Calculated properties

Q: What does HSE06-D3(BJ)//r²SCAN+rVV10 give for the reaction Ba(NMe2)2* → Ba vacancy + Ba(NMe2)2(g) at a top Ba atom (originally bonded to 7 F) on BaF2(111) (1.48 nm² cell) (remark: not checked against measurements)?
A: The desorption energy (E<sub>des</sub>) of the etch product is 4.99 eV.

Q: What does RPBE//r²SCAN+rVV10 give for the reaction Hf(acac)2* + 2 F* → Hf vacancy + HfF2(acac)2(g) at a top Hf atom (originally bonded to 6 F) on HfF<sub>4</sub>(-111) surface (1.78 nm² surface cell) (remark: not checked against measurements)?
A: The desorption energy (E<sub>des</sub>) of the etch product is 0.69 eV.